DFT results

NbAl3 (space group I4/mmm), Cl trapped at a vacancy of Nb, Cl next to 8 Al by PBEsol on rescaled r2SCAN geometries (remark: not checked against measurements) -> ZPE-uncorrected E_bind(Cl_i–vacancy) with attraction taken as positive 4.58 eV, Eb(Cl–vacancy) for interstitial Cl (positive = bound, incl. r²SCAN ZPE) 4.59 eV